Simulation summary

compound, space group, theory, distance between the nearest copper and oxygen atoms [Å], distance between the nearest plutonium and oxygen atoms [Å], distance between the nearest barium and oxygen atoms [Å]
monoclinic BaCuPuO5, "C2/c, #15", r²SCAN, 1.98, 2.00, 2.60